| Formula | Symmetry | Method | Intraband plasma energy ħω_p [eV] |
|---|---|---|---|
| Se2 Sn1 Te2 Y1 | P4/nmm | r2SCAN+rVV10, from the optical spectrum | 5.18 |
| Ge1 Sb1 Zr1 | Pnma | r2SCAN, from the optical spectrum | 3.46 |